Compound  System  Method  Result
antipolar orthorhombic (Pbca) HfO2 doped with 3.12 cat.% Ca, charge-compensated by oxygen vacancies on 1.56% of the O sites  clamped to the polar phase's (111) plane at -3% biaxial strain, in its own lowest orientation, one quasi-random Hf31CaO63 cell  r2SCAN+rVV10  effective coordination number of calcium 5.8; mean bond length around Ca 2.268 Å; effective coordination number of hafnium 6.7; mean bond length around Hf 2.109 Å; effective coordination number of oxygen 3.4; mean bond length around O 2.110 Å
tetragonal (P42/nmc) ZrO2 with Ca on 3.12% of the cation sites and compensating vacancies on 1.56% of the O sites  clamped to the polar phase's (111) plane at -2% biaxial strain, in its own lowest orientation, one quasi-random Zr31CaO63 cell  r2SCAN+rVV10  effective coordination number of calcium 6.8; mean bond length around Ca 2.315 Å; effective coordination number of zirconium 6.7; mean bond length around Zr 2.149 Å; effective coordination number of oxygen 3.4; mean bond length around O 2.152 Å
polar orthorhombic (Pca21) Hf0.5Zr0.5O2 with Ca on 3.12% of the cation sites and compensating vacancies on 1.56% of the O sites  clamped to the polar phase's (111) plane at +1% biaxial strain, in its own lowest orientation, one quasi-random Zr16Hf15CaO63 cell  r2SCAN+rVV10  effective coordination number of calcium 6.0; mean bond length around Ca 2.308 Å; effective coordination number of hafnium 6.7; mean bond length around Hf 2.134 Å; effective coordination number of zirconium 6.6; mean bond length around Zr 2.148 Å